DFT results

With r²SCAN, we obtain for a neutral Fr-site vacancy in LuFrO2 [P6_3/mmc] (32-atom simulation cell) (remark: doubtful: the moment doesn't fit the electron count, so bands are partly filled on this k-mesh) a M_tot per cell of 0.889 μ_B and a maximum spin magnetic moment on a single atom of 0.054 μ_B.

With PBEsol+DMFT, we obtain for a neutral C vacancy in TiVInC [P63mc] (32-atom cell) a maximum long-time d-shell magnetic moment in the paramagnetic phase of 0.668 μ_B and a largest equal-time local magnetic moment of any d shell of 1.971 μ_B.